stannite Cu2ZnSiS4 [I-42m]
functional: r2SCANh
static k value: 8

MgZn<sub>2</sub>S<sub>3</sub> [Cmc2<sub>1</sub>, No. 36]
functional: r2SCAN
static k value: 8

iron(II) titanate (FeTiO<sub>3</sub>) [P-1, No. 2]
functional: r2SCAN+U, with HSE06's ε∞
static k value: 20

scheelite scandium vanadate
functional: r2SCAN
static k value: 22